First-principles data

1. CSi3 [P-6m2, no. 187], biaxially strained by +2.25% in the (0001) plane, cell otherwise fixed: hybrid DFT (HSE06) (remark: without LO-TO splitting) top zone-centre optical mode 764 cm-1
2. NbRuP [F-43m, no. 216]: PBEsol+DMFT largest long-lived d-shell local moment in the paramagnetic state 0.000 Bohr magnetons, highest instantaneous on-site magnetic moment of the d electrons 1.659 Bohr magnetons